Calculated properties

tetragonal SnPt9Zr2 [No. 123], Sn_Pt[0] center (site 2 of 4), 24-atom cell | r²SCAN | mean outward shift of the defect site's first shell of neighbours 0.044 Å | largest shift of a host atom 0.123 Å
monoclinic Sn4CuAg2Co [No. 10], Co_Ag[0] center (next to 2 Co and 6 Sn), 32-atom cell | r²SCAN | mean outward shift of the defect site's first shell of neighbours -0.178 Å | largest shift of a host atom 0.293 Å
tetragonal Ni2PtFe [No. 139], V_Ni[0] center (site 2 of 2), 48-atom cell | r²SCAN | mean outward shift of the defect site's first shell of neighbours -0.020 Å | largest shift of a host atom 0.055 Å
trigonal NiBa3Sb2O9 [No. 164], Ni_Sb[0] center, 30-atom cell | r²SCAN | mean outward shift of the defect site's first shell of neighbours 0.008 Å | largest shift of a host atom 0.131 Å
tetragonal CSi7 [No. 115], V_C[0] center, 32-atom cell | r²SCAN | mean outward shift of the defect site's first shell of neighbours 0.030 Å | largest shift of a host atom 0.335 Å
tetragonal In2FeO4 [No. 141], In_Fe[0] center, 28-atom cell | r²SCAN | mean outward shift of the defect site's first shell of neighbours 0.059 Å | largest shift of a host atom 0.059 Å
orthorhombic LiK2As [No. 63], V_As[0] center, 32-atom cell | r²SCAN | mean outward shift of the defect site's first shell of neighbours 0.132 Å | largest shift of a host atom 0.162 Å
orthorhombic ordered In0.6Ga0.4P [No. 44], Ga_P[0] center (site 1 of 3), 30-atom cell | r²SCAN | mean outward shift of the defect site's first shell of neighbours 0.045 Å | largest shift of a host atom 0.108 Å
tetragonal Al2InTi9 [No. 123], V_Ti[0] center (site 2 of 4), 24-atom cell | r²SCAN | mean outward shift of the defect site's first shell of neighbours -0.001 Å | largest shift of a host atom 0.051 Å
trigonal B3N2As [No. 156], V_As[0] center (site 1 of 2), 48-atom cell | r²SCAN | mean outward shift of the defect site's first shell of neighbours -0.028 Å | largest shift of a host atom 0.822 Å
GdCo2Si2 [I4/mmm], neutral Gd vacancy, 40-atom cell | PBEsol | mean outward shift of the defect site's first shell of neighbours -0.017 Å | largest shift of a host atom 0.047 Å
monoclinic ZnCu2SiSe3Te [No. 8], V_Se[0] center (site 1 of 2), 32-atom cell | r²SCAN | mean outward shift of the defect site's first shell of neighbours 0.311 Å | largest shift of a host atom 0.556 Å
In3GaAl3As7 [Imm2], neutral As vacancy (site 6 of 7), 28-atom cell | PBEsol | mean outward shift of the defect site's first shell of neighbours -0.190 Å | largest shift of a host atom 0.790 Å
ZrSnPt2S8 [P-3m1], neutral Sn-on-S antisite (site 2 of 4), 36-atom cell | r2SCAN+D3(BJ) | mean outward shift of the defect site's first shell of neighbours 0.110 Å | largest shift of a host atom 0.626 Å
rhombohedral strontium titanate (SrTiO3) [No. 167], V_Ti[0] center, 40-atom cell | r²SCAN | mean outward shift of the defect site's first shell of neighbours 0.080 Å | largest shift of a host atom 0.117 Å
Mg2Zn5O7 [Cm], neutral O vacancy (site 4 of 7), 28-atom cell | HSE06 | mean outward shift of the defect site's first shell of neighbours -0.114 Å | largest shift of a host atom 0.218 Å